Computed values

Compound & Symmetry & Case & Method & Remark & Result \\
\hline
Y3Pt2Ni & P21/m & neutral vacancy on the Pt sublattice (V_Pt) (next to 2 Ni and 7 Y), supercell of 24 atoms & vdW-DF3-opt2 & - & density of electronic states g(E) within roughly 0.4 eV on either side of the Fermi level 0.700 states/eV per atom \\
Rb3RhCl2F4 & C2/m & - & hybrid DFT (HSE06) & - & average nearest-neighbor distance for chlorine atoms 2.353 angstrom; average nearest-neighbor distance for fluorine atoms 1.984 angstrom \\
kotulskite (palladium monotelluride) & P63/mmc & Br incorporated on the Te sublattice (Br_Te), on 1 of 16 sublattice sites & PET-MAD-S 1.6 (machine-learned potential) & - & substitution energy E_sub 0.07 eV \\
CaNi2P2O8 & R-3 & Ba incorporated on the Ca sublattice (Ba_Ca), on 1 of 4 sublattice sites & r²SCAN+rVV10 & - & substitution energy E_sub -0.80 eV \\
Cu3Au-type Pt3Sn & - & Ca incorporated on the Sn sublattice (Ca_Sn), on 1 of 8 sublattice sites & MN15-L & - & density of electronic states g(E) within roughly 0.4 eV on either side of the Fermi level 0.404 states/eV per atom \\
Pd8InAl2 & C2/m & - & PET-OMat-S (machine-learned potential) & - & lowest q = 0 optical phonon frequency ν_opt (minus sign if imaginary) 69.15 cm^-1 \\
Ti3VFe4 & P4/mmm & (110) facet, 8.2-Å-thick slab & DFT (r2SCAN) & doubtful & net spin moment 0.27 μB/atom \\
Ga4NP2Sb & P3m1 & - & r²SCAN+D3(BJ)-ATM & - & density of electronic states g(E) within roughly 0.2 eV on either side of the Fermi level 0.092 states/eV per atom \\
PtS2 (platinum(IV) sulfide) & Fd-3m & (001) facet, 12.5-Å-thick slab & hybrid DFT (HSE06) & doubtful: it includes the strain energy of another functional's geometry & surface energy per unit area 0.92 J m⁻² \\
Cu3SbSe4 & P-43m & I incorporated on the Se sublattice (I_Se), on 1 of 16 sublattice sites & HISS & - & density of electronic states g(E) within roughly 0.4 eV on either side of the Fermi level 0.146 states/eV per atom \\
PtCu5Zn6 & Immm & (001) surface, 5.7 Å film & SG4 & doubtful: it includes the strain energy of another functional's geometry & surface energy per unit area 1.57 J m⁻² \\
Mn4FePtNi4 & - & (110)-oriented film, thickness ≈ 9 Å, indices referred to the ordered cell, Co substituted for the outermost Mn & HISS & - & theoretical VBM–CBM gap 0.00 eV \\
Ac2S2Te & P-3m1 & (10-11) facet, 11.1-Å-thick slab & rev-vdW-DF2 & - & ionisation energy 3.11 eV \\
La3YIn4 & P4/mmm & neutral In-on-La antisite (8-fold site), 32-atom cell & DFT (r2SCAN) & - & average outward displacement of the defect's nearest neighbors -0.206 angstrom; largest host-atom relaxation distance 0.208 angstrom \\
MgSc3In & Cmcm & (001) facet, 4.6-Å-thick slab & vdW-DF-cx & - & density of electronic states g(E) within roughly 0.2 eV on either side of the Fermi level 1.490 states/eV per atom \\
Mg3SeS2 & Pm & - & DFT (r2SCAN) & - & CBM effective mass 0.26 mₑ \\
SrAgBi & Pnma & (010) facet, 9.9-Å-thick slab & hybrid DFT (HSE06) & doubtful: it includes the strain energy of another functional's geometry & surface energy per unit area 0.59 J m⁻² \\
Mg2LaSi2 & I4/mmm & neutral La-on-Mg antisite (La_Mg), 25-atom host supercell, chemical potentials taken from the elemental phases & DFT-LDA & doubtful: it includes the strain energy of another functional's geometry & formation energy 0.59 eV \\
USbBi & P4/nmm & Ge substituting for Sb, 1 in 8 & PBEsol+SOC & - & density of electronic states g(E) within roughly 0.4 eV on either side of the Fermi level 1.727 states/eV per atom; net spin magnetization integrated over the cell 0.389 μB; largest single-site spin moment (m_max) 1.623 μB; maximum absolute local orbital moment 2.825 μB \\
WMoS3Se & - & two-dimensional structure & DFT (r2SCAN) & doubtful & electron affinity 4.38 eV \\
Ba2Ca2SbBiS & I4mm & (100) facet, 7.8-Å-thick slab & rev-vdW-DF2 & - & electron work function 3.00 eV \\
La6SbBi5 & C2/m & As substituting for Bi (site 1 of 3), 1 in 15 & hybrid DFT (HSE06) & - & density of electronic states g(E) within roughly 0.4 eV on either side of the Fermi level 0.112 states/eV per atom \\
K2CeCuAgS4 & Cm & - & hybrid DFT (HSE06) & - & theoretical VBM–CBM gap 1.38 eV \\
CaPd4Al6 & P-6m2 & neutral Pd interstitial (Pd_i), supercell of 33 atoms & hybrid DFT (HSE06) & - & density of electronic states g(E) within roughly 0.4 eV on either side of the Fermi level 0.266 states/eV per atom \\